Within HISS, Ba₂CaRuO₆(110) surface [Fm-3m] (5.9 Å film) (remark: not the ground state) is found to have a largest spin moment on one atom of 1.172 μB. PdAu₂Sn₆(100) surface [C2/m] (5.0 Å film) was studied in HSE12s (remark: doubtful: it includes the strain energy of another functional's geometry), where its surface energy equals 0.62 J/m².